Calculated properties

## NiTe2O5 [Pnma, #62]
r2SCAN+U with independent particles and r2SCAN+U's gap, at 589 nm results
double refraction at 589 nm (if that is longer than the direct-gap wavelength): 0.176
index of refraction at λ = 589 nm (if hν is below the direct bandgap): 2.33

## ZnAl10O16 [R3m, #160]
r2SCAN with independent particles and HSE06's gap, at 589 nm results
double refraction at 589 nm (if that is longer than the direct-gap wavelength): 0.010
index of refraction at λ = 589 nm (if hν is below the direct bandgap): 1.71

## α-PbO2-type MgH2
r2SCAN with independent particles and HSE06's gap, at 589 nm results
double refraction at 589 nm (if that is longer than the direct-gap wavelength): 0.019
index of refraction at λ = 589 nm (if hν is below the direct bandgap): 1.92

## NiWO4 [P2/c, #13]
r2SCAN+U with independent particles and r2SCAN+U's gap, at 589 nm results
double refraction at 589 nm (if that is longer than the direct-gap wavelength): 0.167
index of refraction at λ = 589 nm (if hν is below the direct bandgap): 2.52

## InAlSeS2 [P61, #169]
r2SCAN+rVV10 with independent particles and HSE06's gap, at 589 nm results
double refraction at 589 nm (if that is longer than the direct-gap wavelength): 0.006
index of refraction at λ = 589 nm (if hν is below the direct bandgap): 2.53

## Sn2O3 [R-3]
r2SCAN with independent particles and HSE06's gap, at 589 nm results
double refraction at 589 nm (if that is longer than the direct-gap wavelength): 0.051
index of refraction at λ = 589 nm (if hν is below the direct bandgap): 2.02

## trirutile MgSb2O6
r2SCAN with independent particles and HSE06's gap, at 589 nm results
double refraction at 589 nm (if that is longer than the direct-gap wavelength): 0.080
index of refraction at λ = 589 nm (if hν is below the direct bandgap): 1.92

## Bi2O3 [Pccn, #56]
r2SCAN with independent particles and HSE06's gap, at 589 nm results
double refraction at 589 nm (if that is longer than the direct-gap wavelength): 0.134
index of refraction at λ = 589 nm (if hν is below the direct bandgap): 2.26

## orthorhombic perovskite SrZrO3 [Pnma, #62]
r2SCAN with independent particles and HSE06's gap, at 589 nm results
double refraction at 589 nm (if that is longer than the direct-gap wavelength): 0.010
index of refraction at λ = 589 nm (if hν is below the direct bandgap): 2.02

## Al8SiO14 [Pmc21, #26]
r2SCAN with independent particles and HSE06's gap, at 589 nm results
double refraction at 589 nm (if that is longer than the direct-gap wavelength): 0.005
index of refraction at λ = 589 nm (if hν is below the direct bandgap): 1.61

## monazite-type BiAsO4
r2SCAN with independent particles and HSE06's gap, at 589 nm results
double refraction at 589 nm (if that is longer than the direct-gap wavelength): 0.078
index of refraction at λ = 589 nm (if hν is below the direct bandgap): 2.10

## Ca3Al2O6 [R-3, #148]
r2SCAN+rVV10 with independent particles and HSE06's gap, at 589 nm results
double refraction at 589 nm (if that is longer than the direct-gap wavelength): 0.019
index of refraction at λ = 589 nm (if hν is below the direct bandgap): 1.73

## Y3Ge6N11 [P4bm, #100]
r2SCAN with independent particles and HSE06's gap, at 589 nm results
double refraction at 589 nm (if that is longer than the direct-gap wavelength): 0.016
index of refraction at λ = 589 nm (if hν is below the direct bandgap): 2.30

## PbTi2O6 [C2/m, #12]
r2SCAN with independent particles and HSE06's gap, at 589 nm results
double refraction at 589 nm (if that is longer than the direct-gap wavelength): 0.152
index of refraction at λ = 589 nm (if hν is below the direct bandgap): 2.51

## ScGaO3 [C2/m, #12]
r2SCAN with independent particles and HSE06's gap, at 589 nm results
double refraction at 589 nm (if that is longer than the direct-gap wavelength): 0.069
index of refraction at λ = 589 nm (if hν is below the direct bandgap): 1.92

## chalcopyrite AgAlS2 [I-42d]
r2SCAN+rVV10 with independent particles and HSE06's gap, at 589 nm results
double refraction at 589 nm (if that is longer than the direct-gap wavelength): 0.066
index of refraction at λ = 589 nm (if hν is below the direct bandgap): 2.37

## Ca2TaMoO6 [P21/m, #11]
r2SCAN with independent particles and HSE06's gap, at 589 nm results
double refraction at 589 nm (if that is longer than the direct-gap wavelength): 0.223
index of refraction at λ = 589 nm (if hν is below the direct bandgap): 2.97

## Cu2ZnSiS4 [Pmn21]
r2SCAN+rVV10 with independent particles and HSE06's gap, at 589 nm results
double refraction at 589 nm (if that is longer than the direct-gap wavelength): 0.092
index of refraction at λ = 589 nm (if hν is below the direct bandgap): 2.64

## ordered Sc0.25Al0.75N [I-42m, #121]
r2SCAN with independent particles and HSE06's gap, at 589 nm results
double refraction at 589 nm (if that is longer than the direct-gap wavelength): 0.001
index of refraction at λ = 589 nm (if hν is below the direct bandgap): 2.22

## ordered Ga1.75Al0.25O3 [P-1, #2]
r2SCAN with independent particles and HSE06's gap, at 589 nm results
double refraction at 589 nm (if that is longer than the direct-gap wavelength): 0.020
index of refraction at λ = 589 nm (if hν is below the direct bandgap): 1.87

## LiBiSiO4 [Pnma]
r2SCAN with independent particles and HSE06's gap, at 589 nm results
double refraction at 589 nm (if that is longer than the direct-gap wavelength): 0.056
index of refraction at λ = 589 nm (if hν is below the direct bandgap): 2.00

## ScAl2CON [P3m1, #156]
r2SCAN with independent particles and HSE06's gap, at 589 nm results
double refraction at 589 nm (if that is longer than the direct-gap wavelength): 0.139
index of refraction at λ = 589 nm (if hν is below the direct bandgap): 2.40

## calcite-type AlBO3 [R-3c]
r2SCAN with independent particles and HSE06's gap, at 589 nm results
double refraction at 589 nm (if that is longer than the direct-gap wavelength): 0.067
index of refraction at λ = 589 nm (if hν is below the direct bandgap): 1.72

## CaSiP2 [I-42d, #122]
r2SCAN with independent particles and HSE06's gap, at 589 nm results
double refraction at 589 nm (if that is longer than the direct-gap wavelength): 0.204
index of refraction at λ = 589 nm (if hν is below the direct bandgap): 3.24